First-principles data

Q: What does r2SCAN+rVV10 give for a substrate-free ZrO₂ film 5 cation layers thick, cut parallel to the (101) plane of the tetragonal P42/nmc crystal (indexed on a 3.6 × 3.6 × 5.2 Å cell, in-plane lattice relaxed, with areas as cut, bare) (remark: this method missed its lab check)?
A: The change from the bulk in the spacing between cation layers 1 and 2 (counted from the surface, mean of both faces) is 1.6 % and the change from the bulk in the spacing between cation layers 2 and 3 (counted from the surface, mean of both faces) is 3.8 %.